Calculated properties

LaYIrO6 [P-31c] / r²SCAN / electron band mass: 1.50 m_0
NaAuSe₂ [P2₁/c] / r²SCAN / conduction-band density-of-states effective mass: 3.4 m_0 / CB effective density of states at 300 K: 1.6e+20 per cm³ / energy of the next conduction band above the lowest one: 0.00 eV / effective mass of a hole (m*h): 1.8 m_0 / valence-band density-of-states effective mass: 2.1 m_0 / valence band effective density of states Nv at 300 K: 7.8e+19 per cm³
VWRuPt [Pmmm] / r²SCAN / Bader volume averaged over V sites: 9.3 Å³ / Bader volume averaged over W sites: 14.4 Å³ / Bader volume averaged over Ru sites: 15.4 Å³ / Bader volume averaged over Pt sites: 18.2 Å³
Mn3Co5 [Cmmm] / r²SCAN / R(450 nm): 50 % / R(550 nm): 50 % / R(633 nm): 62 % / R(650 nm): 63 %
SrAg₂InF₈ [P1̄] / HSE / computed minimum direct band gap: 0.51 eV
C₆H₅ClN₄ [P2₁/c] / r2SCAN+rVV10 / distance between the nearest carbon and hydrogen atoms: 1.08 Å / distance between the nearest carbon and nitrogen atoms: 1.33 Å / distance between the nearest carbon and chlorine atoms: 1.69 Å
Ca₄AgAu₃ [Pmm2] / r²SCAN / N(EF): 0.61 per eV per atom
Ba₂Pt₆SnGe [C2/m] / r²SCAN / principal EFG component Vzz at the Ba site: 3.50 ×10²¹ V/m² / Ba quadrupolar asymmetry parameter ηQ: 0.43 / magnitude of the Ba quadrupole coupling constant: 20.0 MHz / highest nuclear quadrupole resonance frequency of barium: 10.3 MHz / principal EFG component Vzz at the Sn site: -16.5 ×10²¹ V/m² / Sn quadrupolar asymmetry parameter ηQ: 0.01
ScPd₂Sb [Fm3̄m] / r²SCAN / 3d-projected electron count per Sc site in the occupied bands: 1.8 / occupied Sc 3d band center relative to the Fermi level: -2.86 eV / 4d-projected electron count per Pd site in the occupied bands: 9.4 / occupied Pd 4d band center relative to the Fermi level: -3.60 eV / 5s-projected electron count per Sb site in the occupied bands: 1.5 / occupied Sb 5s band center relative to the Fermi level: -10.53 eV
LaTiBi₃ [Pbcm] / r2SCAN+rVV10 / partial DOS of La 5d states at EF per eV and La atom: 0.31 / partial DOS of La 4f states at EF per eV and La atom: 0.074 / partial DOS of Ti 3d states at EF per eV and Ti atom: 0.95 / partial DOS of Bi 6s states at EF per eV and Bi atom: 0.019 / partial DOS of Bi 6p states at EF per eV and Bi atom: 0.25
Rb₃V₂Br₉ [P6₃/mmc] / r2SCAN+U+rVV10 / average spin moment per V atom including induced moments: 2 Bohr magnetons
stibioclaudetite (SbAsO₃) [P2₁/c] / r2SCAN+rVV10 shifted to the HSE06 gap / refractive index extrapolated to infinite wavelength: 2.07 / high-frequency dielectric constant ε∞: 4.28 / index of refraction n for 589 nm light: 2.13 / long-wavelength birefringence: 0.076 / 589 nm birefringence: 0.087 / Abbe coefficient: 24